{"compound": "Ga8Al4AsPSb10", "space_group": "Cm", "method": "DFT (PBEsol)", "formation energy per atom [eV/atom]": -0.1}
{"compound": "SrAgBi", "space_group": "Pnma", "method": "MACE-MPA-0 (machine-learned potential)", "formation energy per atom [eV/atom]": -0.6}
{"compound": "Lu3NbO7", "space_group": "Cmcm", "method": "hybrid DFT (HSE06)", "formation energy per atom [eV/atom]": -3.5}
{"compound": "Ba2ZnBi2", "space_group": "Ibam", "method": "SG4", "remark": "doubtful: it includes the strain energy of another functional's geometry", "formation energy per atom [eV/atom]": -0.7}
{"compound": "Co2Ru4Ni6Cu3", "space_group": "C2/m", "method": "hybrid DFT (HSE06)", "remark": "doubtful", "formation energy per atom [eV/atom]": 0.0}
{"compound": "Ta7Rh6", "space_group": "R-3m", "method": "PET-MAD-S 1.6 (machine-learned potential)", "formation energy per atom [eV/atom]": -0.5}
{"compound": "Co6NiAgCu4", "space_group": "Cm", "method": "DFT (r2SCAN)", "formation energy per atom [eV/atom]": 0.2}
{"compound": "HfVS2Te2", "space_group": "P2/m", "system": "isolated sheet, 1 ML", "method": "PET-OMat-S (machine-learned potential)", "remark": "doubtful: it includes the strain energy of another functional's geometry", "formation energy per atom [eV/atom]": -0.8}
{"compound": "V2RhC", "space_group": "P63/mmc", "method": "DFT (r2SCAN)", "formation energy per atom [eV/atom]": -0.6}
{"compound": "Mg2PbSiP4", "space_group": "I-4", "method": "DFT (PBEsol)", "formation energy per atom [eV/atom]": -0.2}
{"compound": "Ca2Pt2Ge", "space_group": "Fdd2", "method": "MACE-MPA-0 (machine-learned potential)", "formation energy per atom [eV/atom]": -0.9}
{"compound": "Al2In4N4SbP", "space_group": "Cm", "method": "vdW-DF-cx", "formation energy per atom [eV/atom]": -0.3}
{"compound": "Ba2SrZn", "space_group": "P4mm", "method": "DFT (PBEsol)", "formation energy per atom [eV/atom]": -0.1}
{"compound": "Ag3Cu2", "space_group": "P4/nmm", "method": "DFT (PBEsol)", "formation energy per atom [eV/atom]": 0.0}
{"compound": "AgSeO3", "space_group": "P21/m", "method": "MACE-MPA-0 (machine-learned potential)", "remark": "doubtful: it includes the strain energy of another functional's geometry", "formation energy per atom [eV/atom]": -0.6}
{"compound": "UCuAs2", "space_group": "P4/nmm", "method": "hybrid DFT (HSE06)", "remark": "doubtful: it includes the strain energy of another functional's geometry", "formation energy per atom [eV/atom]": -0.8}
{"compound": "Zn2ZrTi2SnO10", "space_group": "Cm", "method": "DFT (r2SCAN)", "formation energy per atom [eV/atom]": -2.6}
{"compound": "HfZrSnS2Se4", "space_group": "Cm", "method": "MACE-MPA-0+D3(BJ) (machine-learned potential)", "formation energy per atom [eV/atom]": -1.1}
{"compound": "Co3CuAl", "space_group": "P2/m", "method": "vdW-DF", "remark": "doubtful: it includes the strain energy of another functional's geometry", "formation energy per atom [eV/atom]": 0.1}
{"compound": "Pd2AuCu3", "space_group": "P4/mmm", "method": "r2SCAN+rVV10", "formation energy per atom [eV/atom]": -0.1}
{"compound": "Pd3AgZn", "space_group": "C2/m", "method": "DFT (r2SCAN)", "formation energy per atom [eV/atom]": -0.3}
{"compound": "Hf12Te3S", "space_group": "P1", "method": "DFT (r2SCAN)", "formation energy per atom [eV/atom]": -0.5}
{"compound": "cobalt monoaluminide", "space_group": "P3m1", "method": "hybrid DFT (HSE06)", "remark": "doubtful: it includes the strain energy of another functional's geometry", "formation energy per atom [eV/atom]": -0.2, "measured": "CoAl (Pm-3m): formation enthalpy = -108 kJ/mol, or -0.559 eV/atom"}
{"compound": "GeBiGaTe4", "space_group": "C2/m", "system": "isolated sheet, 1 ML", "method": "hybrid DFT (HSE06)", "remark": "doubtful: it includes the strain energy of another functional's geometry", "formation energy per atom [eV/atom]": -0.1}